First-principles data

At the r2SCAN level, BiIn4Te3 (space group I4/mmm, no. 139) shows a formation enthalpy of -0.3 eV per atom.
According to r2SCAN, FePt5Ga2 (space group Cmmm, no. 65) has a formation enthalpy of -0.5 eV per atom.